First-principles data

Si4O5N2 on Si(001), N atom (bonded to 3 Si at 1.74 to 1.85 Å; 3.0 Å from the defect's centre; 2.0 Å into the amorphous Si4O5N2 from the interface) at an N vacancy (charge +1; 1.6 Å into the amorphous Si4O5N2 from the interface) in a stack | r2SCAN ΔSCF on HSE06 geometries (remark: atoms' shifts narrowly missed their lab check; one small model of the interface) | nitrogen 1s binding energy minus its average over the interior of the amorphous Si4O5N2 lacking the defect: 0.18 eV
monoclinic HfO2 (P2_1/c), N_O-Sn_Hf, charge +1, on the O site with 3 Hf at 2.04 to 2.14 Å, atom: N with 1 O at 1.51 Å, 1 Sn at 2.11 Å and 2 Hf at 2.20 Å, part of the defect | r2SCAN ΔSCF (remark: such values missed their lab check) | N 1s XPS chemical shift vs. N on the O site (q = -1): 3.04 eV | initial-state contribution to the N 1s core-level shift relative to substitutional N on the O site in charge state -1: 2.86 eV | final-state relaxation contribution to the N 1s BE shift (reference: N on the O sublattice at charge -1): 0.18 eV
bare AlN(10-10), N atom (in C4H12N2Sn; bonded to 2 C and Sn, and to Al of the surface) of reacted Sn(NMe2)4 (split into C4H12N2Sn (on Al and N), C2H6N (on Al and N) and C2H6N (on Al)), coverage 0.59 per nm² | r2SCAN ΔSCF on r2SCAN+rVV10 geometries (remark: not checked against measurements; other products may be lower) | shift in N 1s binding energy from that of N bonded to 2 C and Sn in tetrakis(dimethylamido)tin(IV) vapour: -0.57 eV | initial-state contribution to the N 1s core-level shift relative to N bonded to 2 C and Sn in gas-phase Sn(NMe2)4: 0.48 eV | final-state (screening) part of the N 1s shift relative to N bonded to 2 C and Sn in gaseous Sn(NMe2)4: -1.05 eV
Ir(111)-(2×2) with 0.25 ML of O in fcc sites, N atom (bonded to 2 C and Si; one of 2 alike) of intact adsorbed SiH2(NMe2)2, 0.98 nm⁻² coverage | RPBE ΔSCF on r2SCAN+rVV10 geometries (remark: not checked against measurements; at best metastable, as a reacted form is lower) | core-level N 1s binding-energy shift (relative to N bonded to 2 C and Si in gaseous SiH2(NMe2)2, after adding the adsorbate-free surface's work function): 0.09 eV